DFT results

We ran r²SCAN on CsKMoOF5 in #44 (+2% (010) biaxial strain) and found that its net spin moment is 0.1 μB/atom.
We ran PBEsol+SOC on VNiSi in #189 (remark: not the ground state) and found that its net spin moment is 0.3 μB/atom.